First-principles data

When Ga₅Al [P2₁/m, no. 11] is calculated with r²SCAN, the volume-normalized absorption cross section of a small nanosphere in water (400–700 nm) is 3.8 μm²/μm³ and the volume-normalized absorption cross section of a small nanosphere in water (700–1350 nm) is 1.8 μm²/μm³.
We ran r²SCAN on ScRhGe [Pnma, no. 62] and found that its volume-normalized absorption cross section of a small nanosphere in water (400–700 nm) is 14 μm²/μm³ and its volume-normalized absorption cross section of a small nanosphere in water (700–1350 nm) is 5.4 μm²/μm³.
When TaNb12Sb3 [Pmmm] is calculated with r²SCAN, the volume-normalized absorption cross section of a small nanosphere in water (400–700 nm) is 11 μm²/μm³ and the volume-normalized absorption cross section of a small nanosphere in water (700–1350 nm) is 3.4 μm²/μm³.
We ran r²SCAN on MgPt₂Zn₂ [P4/mbm, no. 127] and found that its volume-normalized absorption cross section of a small nanosphere in water (400–700 nm) is 16 μm²/μm³ and its volume-normalized absorption cross section of a small nanosphere in water (700–1350 nm) is 6.3 μm²/μm³.
We ran r²SCAN on NiRhPt [Cmcm, no. 63] and found that its volume-normalized absorption cross section of a small nanosphere in water (400–700 nm) is 11 μm²/μm³ and its volume-normalized absorption cross section of a small nanosphere in water (700–1350 nm) is 2.4 μm²/μm³.
We ran r²SCAN on MnCoGa₂ [P4/mmm, no. 123] and found that its volume-normalized absorption cross section of a small nanosphere in water (400–700 nm) is 14 μm²/μm³ and its volume-normalized absorption cross section of a small nanosphere in water (700–1350 nm) is 7.1 μm²/μm³.
We ran r²SCAN on ScHf4Zr4 [I4/mmm] and found that its volume-normalized absorption cross section of a small nanosphere in water (400–700 nm) is 18 μm²/μm³ and its volume-normalized absorption cross section of a small nanosphere in water (700–1350 nm) is 5.1 μm²/μm³.
When BaCu₃Zn₂ [P6/mmm, no. 191] is calculated with r²SCAN, the volume-normalized absorption cross section of a small nanosphere in water (400–700 nm) is 27 μm²/μm³ and the volume-normalized absorption cross section of a small nanosphere in water (700–1350 nm) is 3.0 μm²/μm³.